Y6AuTe2 (space group Pnma); r2SCAN+rVV10; elastic constant C44 39.8 GPa; elastic constant C66 46.0 GPa
C6H7N3O2 (space group #14); r2SCAN+rVV10; formation enthalpy -0.16 eV atom⁻¹
Y5Ni2Cu (space group I4/mcm); DFT (r2SCAN); abs(CQ) for Cu 1.12 MHz; maximum copper nuclear quadrupole resonance (NQR) frequency 0.559 MHz
CaPd3Si2 (space group #12); DFT (r2SCAN); average Bader charge of Ca 1.42 e; average Bader charge of Pd -0.70 e; average Bader charge of Si 0.34 e
PdIn3Sn (space group #12); DFT (r2SCAN); atomic volume 24.3 A^3/atom
Ti4Fe (space group #87); DFT (r2SCAN); magnetisation μ0M 0.11 T; electron spin polarisation at εF 0.0 %
CaSc5Se6 (space group #12); DFT (r2SCAN); ωp 3.94 eV; Fermi velocity vF (rms) 4.97 ×10⁵ m/s; interconnect figure of merit ρλ 16.8 ×10⁻¹⁶ Ω m²; lowest free-carrier plasma energy 3.30 eV; largest intraband plasma frequency 4.45 eV; resistivity scaling figure of merit ρλ for the best axis 13.4 ×10⁻¹⁶ Ω m²
MgRh2IrO6 (space group #146); hybrid DFT (HSE06); calculated band-gap energy 1.78 eV